Compound, System, Theory, Remark, Result
near-interfacial H_i defect in the SiO₂-on-Si(001) structure (model #2), "7.3 Å into the Si from interface 1, bonded to 2 Si at charge +1, bonded to 1 Si at charge -1", TASK, one site in one model; a metastable level in HSE06; its depth differs with its charge; the same calculation in HSE06 missed its lab check, transition level above valence band of Si (0/-1) 0.58 eV
an O vacancy near the interface of HfO2/SiO2 on Si(110), "1.0 Å into the amorphous SiO2 from interface 2, the first interface of SiO2 with HfO2, at a site bonded to 2 Hf + 1 Si", HSE06, one site in one model; one charge is only metastable; includes a wider rearrangement of the stack; this method missed its lab check, transition level above valence band of Si (+2/0) -0.03 eV; transition level below conduction band of Si (+2/0) 1.15 eV; transition level above valence band of amorphous SiO2 (+2/0) 3.65 eV; transition level below conduction band of amorphous SiO2 (+2/0) 3.82 eV; transition level above valence band of amorphous HfO2 (+2/0) 2.83 eV; transition level below conduction band of amorphous HfO2 (+2/0) 2.73 eV
interstitial H near the interface of Si3N4 on Si(001), "7.2 Å into the Si from interface 1, bonded to 2 Si at charge +1, bonded to 1 Si at charge -1", TASK, one site in one model; a metastable level in HSE06; the same calculation in HSE06 missed its lab check, transition level above valence band of Si (+1/0) 0.71 eV; transition level above valence band of Si (0/-1) 0.52 eV
V_O–N complex near the Si(001)/HfO₂ interface, "0.3 Å into the amorphous HfO2 from interface 1, the upper (001) face of Si against HfO2", HISS, one site in one model; includes a wider rearrangement of the stack; the same calculation in HSE06 missed its lab check, transition level above valence band of Si (+1/-1) 0.83 eV
H_i near the interfaces of the Hf₀.₅Zr₀.₅O₂/SiO₂/Si(001) stack, "4.8 Å into the amorphous Hf0.5Zr0.5O2 from interface 2, the first interface of SiO2 with Hf0.5Zr0.5O2, bonded to 1 O at charge +1, bonded to 1 Hf + 2 Zr at charge -1", HISS, one site in one model; the same calculation in HSE06 missed its lab check, transition level above valence band of Si (+1/-1) 0.40 eV